Simulation summary

compound & symmetry & system & method & surface formation energy [J/m^2] \\
\hline
chalcopyrite silver aluminum disulfide (110) & I-42d & - & r2SCAN & 0.6 \\
Sc2TeS2 & Immm & (010) surface & r2SCAN+rVV10 & 0.6 \\